Calculated properties

Q: What does B3LYP-D4/C-PCM give for the first TS of the aqueous In(OH)2(H2O)-PH2 + HF reaction (In-P bond breaking, cluster model of InP) (2 further explicit waters, etchant at 1 mol/L, a path on which the metal first binds the new group; at this point: H transfer)?
A: The In–P_LG distance (LG: leaving group) is 2.541 angstrom and the absolute value of the imaginary frequency is 719 cm^-1.